Task: estimate the DFT-r2SCAN result for the (010) surface of GaTaO4 (gallium tantalate) [#60] (17.4 Å film).
Answer: electron affinity (EA) 3.75 eV

Q: What does rev-vdW-DF2 give for BaNb7O9 [P4/mmm]?
A: The density of states within about 0.4 eV of the Fermi energy is 0.293 states/eV per atom.